HSE06 hybrid DFT run on interstitial hydrogen in amorphous indium zinc oxide (In:Zn = 5:1), averaged over 11 sites surrounded by 2 In (remark: a learned potential made the glass; probably too shallow; leaves out levels buried in the valence band) finished: E_KS − E_CBM for the occupied H level, q = -1 = -1.55 eV
DD-PBE0 run on hydrogen interstitial defect in amorphous In-Sn-Zn oxide of metal composition In:Sn:Zn = 4:1:1, mean across sites (remark: a learned potential made the glass; leaves out levels buried in the valence band, so may be too shallow) finished: E_KS − E_CBM for the occupied H level, q = -1 = -2.09 eV
HSE06 hybrid DFT run on interstitial hydrogen in amorphous indium gallium oxide (In:Ga = 3:1), N = 3 sites, environment 1 In + 1 Ga, mean (remark: a learned potential made the glass; probably too shallow; leaves out levels buried in the valence band; some of its traps are shallow in r2SCAN, and may ionise in a larger cell) finished: E_KS − E_CBM for the occupied H level, q = -1 = -1.66 eV